Simulation summary

At the LDA level, the (11-20) surface plane of Pt2PdGe4 (platinum palladium germanide) (space group R-3m) (9.9 Å film) (remark: doubtful: it includes the strain energy of another functional's geometry) shows a surface energy of 1.16 J/m^2. At the HSE06 level, Ni substituting for Mn in MnAl (space group P4/mmm) (25% Ni) shows a density of states within about 0.4 eV of the Fermi energy of 0.281 states/eV per atom, a spin polarization around the Fermi energy of -23.30 %, a total magnetic moment per cell of 10.46 μB and a maximum site-projected spin moment of 3.754 μB. At the HISS level, barium cobaltate (BaCoO3) (space group Cmcm) shows a net magnetic moment μ of 0.60 μB per atom. According to OFR2, a neutral lanthanum vacancy in BaMg2LaCo intermetallic (space group P4/mmm) (30-atom cell) has a density of states within about 0.4 eV of the Fermi energy of 0.810 states/eV per atom.